Simulation summary

* trigonal ScHf3Sn2C2 (scandium hafnium tin carbide) [P3m1, trigonal]: r2SCAN interband ε2 (3 eV) 13, interband ε2 (5 eV) 11